Calculated properties

Within B2GP-PLYP-D3(BJ)//ωB97X-D3(BJ), the gas-phase dissociative ionization e⁻ + Ti(NMe2)3(SMe) → Ti(NMe2)2(SMe) + NMe2⁺ (rearranged) + 2 e⁻ (remark: not checked against measurements) is found to have a thermodynamic threshold (T = 0 K) of 9.43 eV. Within HSE06 on r2SCAN geometries, an H atom (neighbours In at 1.94 Å (which has 5 O), In at 2.21 Å (5 O); nearest O at 2.78 and 2.91 Å) at an O vacancy holding one H (charge +1; as H on metal; the missing O was bonded to 4 In; nearest metals In at 2.2 Å, In at 2.4 Å, In at 2.6 Å, In at 2.7 Å and Ga at 2.9 Å) in amorphous In-Ga oxide (In:Ga = 3:1) (remark: such values missed their lab check, which had only other elements; a learned potential made the glass) is found to have a ²H NMR quadrupolar coupling parameter C_Q of 0.038 MHz and an electric field gradient asymmetry parameter of 0.32. An N atom (bonded to 2 C and Zr; one of 2 alike) of intact adsorbed ZrCp(NMe2)3 on amorphous HfO2 with 6.7 OH per nm² (coverage 0.84 per nm²) was studied in PBEsol ΔSCF on r2SCAN+rVV10 geometries (remark: not checked against measurements; one small patch, and a learned potential made the glass; a bond of the surface opens), where its ΔE_B(N 1s) referenced to the mean of 3 N atoms bonded to 2 C and Zr in gas-phase CpZr(NMe2)3 equals -0.84 eV. An ordered monolayer of the silanetriol C8H20O3Si (O-H* + R-Si(OH)3 → O-Si(OH)2R* + H2O, R = octyl) on hydroxylated monoclinic ZrO2(-111), with 4.5 bridging OH per nm² (2.25 molecules per nm², 1 per cell) was studied in rev-vdW-DF2 (remark: this kind of calculation missed its lab check; the silanes aren't cross-linked; protons moved, so the layer isn't quite the equation's product; includes a rearrangement of the surface), where its coating thickness t (highest atom of the surface before coating to highest atom of the monolayer, H ignored) equals 5.9 Å. P42/nmc-phase Hf0.75Zr0.25O2 whose cation sites are 12.5% Ga and whose O sites are 3.12% vacant, the vacancies compensating the dopant (fully relaxed, single Hf21Zr7Ga4O62 SQS) was studied in r2SCAN+rVV10 (remark: this method missed its lab check; the tetragonal cell is distorted, and is tetragonal only on average), where its mean static relative permittivity at constant strain equals 26.9, its lowest principal static dielectric constant at constant strain equals 23.9, its intermediate principal clamped static permittivity ε^S equals 27.5 and its largest principal static dielectric constant at fixed strain equals 29.4. The band of the O-H stretch of OH bonded to Si (one mode per cell) at the reacting site after the step O-HfI3* + H → O-HfI2* + HI (earlier: HfI4 binds at O-H and loses I as HI) on low-cristobalite SiO2(101) (single-silanol coverage: 4.9 nm⁻²) (cell area 1.6 nm²) was studied in PBEsol (remark: the product may have lower forms), where its bond length averaged over the stretching bonds equals 0.973 Å. Within HSE06 ΔSCF on r2SCAN+rVV10 geometries, a surface O atom (bonded to 3 In, and to B of the adsorbate; 0.2 Å above the adsorbate-free surface's top heavy atom) beside reacted BCl3 (split into BCl2 (on O) and Cl (on In)) on bare bixbyite In2O3(111) (coverage 0.56 per nm²) (remark: its lab check passed, but had no case like this; other products may be lower) is found to have an O 1s binding energy (referenced to the vacuum level of the adsorbate-free surface, calibrated to one measured line) of 536.72 eV and a binding energy offset of the oxygen 1s photoemission peak from the substrate's own peak of 1.82 eV. One HF molecule in borosilicate glass with four B to 15 Si (modelled as Si30B8O72) (at one cell's lowest site, centred 2.64 Å from the nearest atom of the undisturbed glass, closest contact H to O 1.69 Å) was studied in rev-vdW-DF2 on r2SCAN+rVV10 geometries (remark: not checked against measurements; the glass is a bond-switching model), where its dissolution energy (referenced to the free gas, negative if favorable) equals -0.48 eV. an interstitial C atom at the Ru(0001)/CoSi2(111) coincidence interface with Si termination on the CoSi2 side (one impurity atom per 0.86 nm², near-coincidence match of 7:13 surface cells, in-plane rotation 5.2°, misfit accommodated by straining the ruthenium 2% and 2%) was studied in r2SCAN (remark: this method missed its lab check; an idealized interface, with no sites tried inside the Ru; it's nearly two separate defects in one place; the conductor would break within itself first), where its Rice-Wang embrittlement energy per solute atom, signed negative for embrittlers and positive for cohesion enhancers, solute ending up on the CoSi2 fracture surface equals 0.91 eV and its solute-induced change in the work of separation per unit area, with the solute left on the CoSi2 fracture surface equals 0.17 J/m^2. Within HSE06 ΔSCF, an O atom (bonded to 2 Si at 1.67 to 1.68 Å and 1 Hf at 2.38 Å; 2.6 Å from the defect's centre; 1.5 Å into the amorphous SiO2 from the interface) at interstitial H (charge -1; 1.8 Å into the amorphous SiO2 from the interface) in a stack of bilayer of a-HfO2 on top of a-SiO2 (remark: atoms' shifts narrowly missed their lab check; one small model of the interface; includes this model's interface dipole) is found to have an O 1s binding energy shift relative to the average inside the defect-free amorphous HfO2 of 1.56 eV. An In atom (bonded to 7 O; to 6 O without the defect; 3.79 Å from the defect) at interstitial H (charge -1; as H on metal; nearest metals In at 1.9 Å, In at 1.9 Å, In at 2.8 Å, Ga at 3.0 Å and Ga at 3.1 Å) in amorphous In-Ga-Zn oxide (In:Ga:Zn = 2:3:1) was studied in r2SCAN (remark: such values missed their lab check, which had only other elements; a learned potential made the glass; usually not the lowest form at this charge; includes a lasting rearrangement of the glass), where its ¹¹⁵In quadrupole coupling C_Q (eQV_zz/h) equals -94 MHz and its electric field gradient asymmetry parameter equals 0.14. The removal of one surface atom as NH3(g) on initially bare AlN(10-10), after adsorbing 9.7 HCl per nm² (0.93 nm² cell) was studied in RPBE//r2SCAN+rVV10 (remark: not checked against measurements; a rebuilt layer, which a real surface needn't reach; an upper bound), where its E_rem, lowest value among the sites found, any ligands sourced from the surface equals 3.97 eV.